First-principles data

Q: What does GW (G0W0@PBEsol) give for zinc-blende lead selenide?
A: The theoretical smallest direct gap is 1.590 eV.
Experimentally, PbSe (rocksalt, Fm-3m) has a smallest direct gap of 0.29 eV (300 K, direct).

Q: What does GFN1-xTB (tight binding) give for Ga2Al2BP5 (R3m, No. 160)?
A: The C44 is 37.14 GPa, the Hill-averaged Poisson ratio is 0.293, the estimated Vickers hardness (empirical correlation) is 5.843 GPa, the polycrystalline longitudinal elastic wave velocity vl is 6.660 km/s, the polycrystalline transverse sound velocity is 3.602 km/s and the elastic Debye temperature θD is 441.0 K.

Q: What does PBE give for SnZn2O3 (P3m1, No. 156)?
A: The theoretical VBM–CBM gap is 0.00 eV.

Task: estimate the PBE result for TiNbO4 (Pca21, No. 29) ((100) biaxial strain, ε∥ = -3.6%, ε⊥ = 0).
Answer: net magnetic moment μ 0.07 Bohr magnetons per atom